First-principles data

Compound  Symmetry  Functional  Result
monoclinic Sc₃Cu₂Al₄  C2/m  r²SCAN  mean Bader charge (Sc) 1.46 e; mean Bader charge (Cu) -1.83 e; mean Bader charge (Al) -0.18 e
orthorhombic CaPt₂In₅  Immm  r²SCAN  mean Bader charge (Ca) 1.47 e; mean Bader charge (Pt) -1.47 e; mean Bader charge (In) 0.29 e
orthorhombic Na₂PuAgSb₂  Pmc2₁  r2SCAN+rVV10  states at Fermi level with spin-orbit coupling 0.11 per eV per atom
tetragonal BaCu₂GaSn  P4/nmm  r²SCAN  unscreened plasma energy of free electrons 4.33 eV; least unscreened plasma energy over polarisations 1.84 eV; lowest plasmon 11.54 eV; plasmonic quality −ε1/ε2 at 633 nm 0.64; sunlight absorbed by an opaque piece 38 %; daylight through a 10 nm film 32 %
tetragonal Pd₄PtCu₄  I4/mmm  r²SCAN  formation energy -0.09 eV/atom
tetragonal Rb₂PdH₄  P4₂/mnm  GW (G₀W₀@r2SCAN)  calculated band gap 5.50 eV
monoclinic CsPHS₃  Cm  r2SCAN+rVV10 shifted to the HSE06 gap  refractive index at long wavelengths 2.06; electronic permittivity 4.26; refractive index at 589 nm 2.14; birefringence at long wavelengths 0.090; birefringence at 589 nm 0.104; Abbe number 20
monoclinic Ta₂Ga₃Al₄  C2/m  r²SCAN  formation energy -0.21 eV/atom
tetragonal Ni₅InAs  P4/mmm  HSE  calculated band gap with spin-orbit coupling 0.00 eV
trigonal ScZr₃Zn₈  P3m1  r²SCAN  plasma frequency 3.17 eV; rms Fermi velocity 3.51 ×10⁵ m/s; resistivity times mean free path 19.0 ×10⁻¹⁶ Ω m²; lowest plasma frequency 3.06 eV; highest plasma frequency 3.23 eV; resistivity times mean free path along best axis 18.8 ×10⁻¹⁶ Ω m²
trigonal SrCdSbH  P3m1  r²SCAN  electron density of states mass 1.1 m_e; effective density of conduction states at 300 K 2.9e+19 per cm³; distance to the next conduction band 0.72 eV; hole mass 0.45 m_e; hole density of states mass 0.81 m_e; effective density of valence states at 300 K 1.8e+19 per cm³
orthorhombic MnPtCr₂O₈  Cmmm  r2SCAN+U  calculated whole band gap of the insulating spin 1.14 eV
monoclinic C₁₈H₈N₄O₂  C2/m  r2SCAN+rVV10  electron mass (along b) 1.5 m_e; electron mass (along c) 1.9 m_e; electron mass (normal to the bc plane) 31 m_e
monoclinic Y₃IrGa₃  C2/m  r²SCAN  states at the Fermi level per eV per atom of its element (Y 4d) 0.49; states at the Fermi level per eV per atom of its element (Ir 5d) 0.30; states at the Fermi level per eV per atom of its element (Ga 4s) 0.015; states at the Fermi level per eV per atom of its element (Ga 4p) 0.26
cubic Cu₃WTe₄  P4̄3m  r2SCAN+rVV10  magnetisation 0.054 T; spin polarisation at Fermi level 67 %
orthorhombic Sr₂Ca₅Sn₃N₂  Cmmm  r²SCAN  states at Fermi level with spin-orbit coupling 0.10 per eV per atom
RbPbSbO4  P21/m  r²SCAN  electron effective mass 0.97 m_e
hexagonal Sc₃Zn₄Ge₂  P6̄2m  r²SCAN  mean interband ε2 from 800 to 2500 nm 23
monoclinic Ca₃Au  P2₁/m  r²SCAN  permittivity at 633 nm (ε1) -9.6; permittivity at 633 nm (ε2) 8.2
BeGeSb2  I-42d  r2SCAN+rVV10  mean Bader basin volume (Be) 3.5 Å³; mean Bader basin volume (Ge) 23.9 Å³; mean Bader basin volume (Sb) 36.5 Å³
HfPS  Immm  r²SCAN  wavelength (dip in reflectance) 720 nm; reflectance (dip in reflectance) 30 %
hexagonal Zr₉Mo₄Ru  P6₃/mmc  r²SCAN  mean Bader basin volume (Zr) 18.6 Å³; mean Bader basin volume (Mo) 22.9 Å³; mean Bader basin volume (Ru) 26.8 Å³
Cs2O2  Immm  r2SCAN+rVV10  field gradient Vzz (Cs) 1.36 ×10²¹ V/m²; field gradient's asymmetry (Cs) 0.21; quadrupole coupling size (Cs) 0.113 MHz; highest NQR line (Cs) 0.024 MHz; field gradient Vzz (O) 29.1 ×10²¹ V/m²; field gradient's asymmetry (O) 0.06
monoclinic BiCd₄O(BO₃)₃  Cm  r²SCAN  energy above hull 3 meV/atom; cohesive energy 4.84 eV/atom; density 6.42 g/cm³; formation energy with spin-orbit coupling -1.837 eV/atom
Ba3Sr2Ir  C2/c  r2SCAN+rVV10  calculated band gap with spin-orbit coupling 0.00 eV
monoclinic C₁₂H₂₄HgI₂O₆  C2/m  r2SCAN+rVV10  energy above hull 194 meV/atom; cohesive energy 4.10 eV/atom; density 2.63 g/cm³; formation energy with spin-orbit coupling -0.340 eV/atom
C11H20N2O3  P1  r2SCAN+rVV10  electron density of states mass 8.2 m_e; effective density of conduction states at 300 K 5.9e+20 per cm³; distance to the next conduction band 0.29 eV; hole mass 6.0 m_e; hole density of states mass 13 m_e; effective density of valence states at 300 K 1.2e+21 per cm³
monoclinic Mg₂Mn₃O₈  C2/m  r2SCAN+U  electron effective mass 3.70 m_e
monoclinic Pd₃V₄Te₁₆  C2/m  r2SCAN+rVV10  calculated band gap 0.00 eV
K3Na3CrBr8  C2/m  r2SCAN+U+rVV10  mean Bader basin volume (K) 21.4 Å³; mean Bader basin volume (Na) 9.7 Å³; mean Bader basin volume (Cr) 13.2 Å³; mean Bader basin volume (Br) 42.0 Å³
orthorhombic BaB₄S₇  Pmn2₁  r²SCAN  mean Bader charge (Ba) 1.54 e; mean Bader charge (B) 1.61 e; mean Bader charge (S) -1.14 e
tetragonal Mg₃Ir₅Si₂  P4/mbm  r²SCAN  interband ε2 (0.5 eV) 98; interband ε2 (0.75 eV) 62; interband ε2 (1 eV) 29; interband ε2 (1.25 eV) 16; interband ε2 (1.5 eV) 15; interband ε2 (2 eV) 13